DFT results

## Sc4GaC2Sb (space group P-6m2)
r2SCAN+rVV10 results
V/N: 17.4 Å3/atom